{"formula": "bare (10-10) surface of wurtzite ZnO", "case": "reaction Zn* + 2 HCl(g) + 2 NMe3(g) → Zn vacancy holding 2 H + ZnCl2(NMe3)2(g) at a top Zn atom (originally bonded to 3 O), cell area 1.34 nm²", "xc": "rev-vdW-DF2//r2SCAN+rVV10", "remark": "not checked against measurements", "ΔE_rxn per atom removed (overall reaction) [eV]": -3.12}
{"formula": "fluorinated bixbyite In2O3(111), with 3.4 F per nm²", "case": "reaction In* + 3 F* + 2 NH3(g) → In vacancy + InF3(NH3)2(g) at a top In atom (originally bonded to 3 O and 3 F), 1.78 nm² cell", "xc": "r2SCAN+rVV10", "remark": "not checked against measurements", "ΔE_rxn per atom removed (overall reaction) [eV]": 3.89}
{"formula": "β-ZrF₄ (-111) facet", "case": "reaction Zr* + 4 F* + 4 Al(CH3)3(g) → Zr vacancy + Zr(CH3)4(g) + 4 AlF(CH3)2(g) at a top Zr atom (originally bonded to 6 F), cell area 1.80 nm²", "xc": "ωB97M-V//r2SCAN+rVV10", "remark": "r2SCAN+rVV10 missed its lab check on which materials etch", "ΔE_rxn per atom removed (overall reaction) [eV]": 4.12}
{"formula": "LaF3(0001)", "case": "reaction La* + 3 F* + 2 HCOOH(g) → La vacancy + LaF(HCOO)2(g) + 2 HF(g) at a top La atom (originally bonded to 9 F), 1.33 nm² cell", "xc": "RPBE//r2SCAN+rVV10", "remark": "r2SCAN+rVV10 missed its lab check on which materials etch", "ΔE_rxn per atom removed (overall reaction) [eV]": 3.11}
{"formula": "α-AlF₃(01-12) carrying one AlF₃ adspecies", "case": "reaction Al* + 3 F* + 2 NH3(g) → AlF3(NH3)2(g) at the added Al atom (originally bonded to 5 F), cell area 1.92 nm²", "xc": "rev-vdW-DF2//r2SCAN+rVV10", "remark": "not checked against measurements", "ΔE_rxn per atom removed (overall reaction) [eV]": 0.30}
{"formula": "NiCl2(10-14)", "case": "reaction Ni* + 2 Cl* + HNMe2(g) → Ni vacancy + NiCl(NMe2)(g) + HCl(g) at a top Ni atom (originally bonded to 5 Cl), 1.44 nm² cell", "xc": "rev-vdW-DF2//r2SCAN+rVV10", "remark": "r2SCAN+rVV10 missed its lab check on which materials etch; its electronic state is in doubt", "ΔE_rxn per atom removed (overall reaction) [eV]": 3.29}
{"formula": "(10-14) MgCl₂ surface", "case": "reaction Mg* + 2 Cl* + NH3(g) → Mg vacancy + MgCl2(NH3)(g) at a top Mg atom (originally bonded to 5 Cl), cell area 1.56 nm²", "xc": "HSE06-D3(BJ)//r2SCAN+rVV10", "remark": "not checked against measurements", "ΔE_rxn per atom removed (overall reaction) [eV]": 2.19}
{"formula": "SnF₄(s)", "sg": "I4/mmm", "case": "etch reaction SnF4(s) + CH3OH(g) → SnF3(OCH3)(g) + HF(g)", "xc": "r2SCAN+rVV10", "ΔE_rxn per atom removed (overall reaction) [eV]": 2.35}
{"formula": "HfF₄(s)", "sg": "C2/c", "case": "etch reaction HfF4(s) + 2 HCl(g) → HfF2Cl2(g) + 2 HF(g)", "xc": "ωB97M-V//r2SCAN+rVV10", "remark": "only r2SCAN+rVV10 has a lab check's verdict", "ΔE_rxn per atom removed (overall reaction) [eV]": 3.14}
{"formula": "fluorinated α-Al2O3(0001), with 15.3 F per nm²", "case": "reaction Al* + 3 F* + 2 Hhfac(g) → Al vacancy + AlF(hfac)2(g) + 2 HF(g) at a top Al atom (originally bonded to 3 O and 3 F), 1.37 nm² cell", "xc": "rev-vdW-DF2//r2SCAN+rVV10", "remark": "r2SCAN+rVV10 missed its lab check on which materials etch", "ΔE_rxn per atom removed (overall reaction) [eV]": 3.18}
{"formula": "InF3(01-12)", "case": "reaction In* + 3 F* + TMEDA(g) → In vacancy + InF3(TMEDA)(g) (TMEDA = tetramethylethylenediamine) at a top In atom (originally bonded to 6 F), 1.17 nm² cell", "xc": "RPBE//r2SCAN+rVV10", "remark": "not checked against measurements", "ΔE_rxn per atom removed (overall reaction) [eV]": 1.84}
{"formula": "Mo(110) with a single adatom", "case": "reaction Mo* + 3 HCOOH(g) → Mo(HCOO)3(g) + 1.5 H2(g) at the added Mo atom (originally bonded to 4 Mo), cell area 1.75 nm²", "xc": "r2SCAN+rVV10", "remark": "not checked against measurements", "ΔE_rxn per atom removed (overall reaction) [eV]": -0.52}
{"formula": "(110) ZnF₂ surface", "case": "reaction Zn* + 2 F* + HBr(g) → Zn vacancy + ZnFBr(g) + HF(g) at a top Zn atom (originally bonded to 5 F), cell area 1.65 nm²", "xc": "RPBE//r2SCAN+rVV10", "remark": "r2SCAN+rVV10 missed its lab check on which materials etch", "ΔE_rxn per atom removed (overall reaction) [eV]": 1.03}
{"formula": "(111) CdF₂ surface", "case": "reaction Cd* + 2 F* + CH3COOH(g) → Cd vacancy + CdF(CH3COO)(g) + HF(g) at a top Cd atom (originally bonded to 7 F), cell area 1.50 nm²", "xc": "ωB97M-V//r2SCAN+rVV10", "remark": "r2SCAN+rVV10 missed its lab check on which materials etch", "ΔE_rxn per atom removed (overall reaction) [eV]": 4.37}
{"formula": "a-HfO₂ surface, F surface density 6.7 nm⁻²", "case": "reaction Hf* + 4 F* + 2 NH3(g) → Hf vacancy + HfF4(NH3)2(g) at a top Hf atom (originally bonded to 5 F and 1 O), cell area 1.19 nm²", "xc": "ωB97M-V//r2SCAN+rVV10", "remark": "not checked against measurements; one patch of a glass that a learned potential made; the surface is metastable, as it has a lower form", "ΔE_rxn per atom removed (overall reaction) [eV]": 2.46}
{"formula": "amorphous HfF₄", "case": "reaction Hf* + 4 F* + 4 HI(g) → Hf vacancy + HfI4(g) + 4 HF(g) at a top Hf atom (originally bonded to 6 F), cell area 1.39 nm²", "xc": "ωB97M-V//r2SCAN+rVV10", "remark": "r2SCAN+rVV10 missed its lab check on which materials etch; one site of one small amorphous model", "ΔE_rxn per atom removed (overall reaction) [eV]": 4.42}
{"formula": "PdCl₂(s)", "sg": "Pnnm", "case": "etch reaction PdCl2(s) + PMe3(g) → PdCl2(PMe3)(g)", "xc": "HSE06-D3(BJ)//r2SCAN+rVV10", "remark": "only r2SCAN+rVV10 has a lab check's verdict", "ΔE_rxn per atom removed (overall reaction) [eV]": -0.23}
{"formula": "Ir(111) with a single adatom", "case": "reaction Ir* + 2 Hacac(g) → Ir(acac)2(g) + H2(g) at the added Ir atom (originally bonded to 3 Ir), cell area 1.59 nm²", "xc": "r2SCAN+rVV10", "remark": "not checked against measurements", "ΔE_rxn per atom removed (overall reaction) [eV]": 0.61}
{"formula": "bulk PbF2", "sg": "Fm-3m", "case": "etch reaction PbF2(s) + Hhfac(g) → PbF(hfac)(g) + HF(g)", "xc": "r2SCAN+rVV10", "ΔE_rxn per atom removed (overall reaction) [eV]": 2.06}
{"formula": "(100) facet of δ-ZnCl₂", "case": "reaction Zn* + 2 Cl* + C2H6(g) → Zn vacancy + ZnCl(C2H5)(g) + HCl(g) at a top Zn atom (originally bonded to 4 Cl), cell area 1.82 nm²", "xc": "rev-vdW-DF2//r2SCAN+rVV10", "remark": "r2SCAN+rVV10 missed its lab check on which materials etch", "ΔE_rxn per atom removed (overall reaction) [eV]": 3.56}
{"formula": "GaF₃(01-12), fivefold site", "case": "reaction Ga* + 3 F* + 2 H(Me2amd)(g) → Ga vacancy + GaF(Me2amd)2(g) + 2 HF(g) (Me2amd = N,N'-dimethylacetamidinate) at a top Ga atom (originally bonded to 5 F), cell area 2.01 nm²", "xc": "r2SCAN+rVV10", "remark": "this method missed its lab check on which materials etch", "ΔE_rxn per atom removed (overall reaction) [eV]": 4.28}
{"formula": "Co(0001) with an adatom", "case": "reaction Co* + 2 HCl(g) + 2 CO(g) → CoCl2(CO)2(g) + H2(g) at the added Co atom (originally bonded to 3 Co), 1.31 nm² cell", "xc": "RPBE//r2SCAN+rVV10", "remark": "not checked against measurements; another spin state is close in energy", "ΔE_rxn per atom removed (overall reaction) [eV]": -1.60}
{"formula": "MgF2(110)", "case": "reaction Mg* + 2 F* + 2 SiH4(g) → Mg vacancy + MgH2(g) + 2 SiH3F(g) at a top Mg atom (originally bonded to 5 F), 1.58 nm² cell", "xc": "rev-vdW-DF2//r2SCAN+rVV10", "remark": "r2SCAN+rVV10 missed its lab check on which materials etch", "ΔE_rxn per atom removed (overall reaction) [eV]": 6.59}
{"formula": "(001) CuCl₂ surface", "case": "reaction Cu* + 2 Cl* + HCOOH(g) → Cu vacancy + CuCl(HCOO)(g) + HCl(g) at a top Cu atom (originally bonded to 4 Cl), cell area 1.67 nm²", "xc": "RPBE//r2SCAN+rVV10", "remark": "r2SCAN+rVV10 missed its lab check on which materials etch; a lower magnetic state may exist; its electronic state is in doubt", "ΔE_rxn per atom removed (overall reaction) [eV]": 1.54}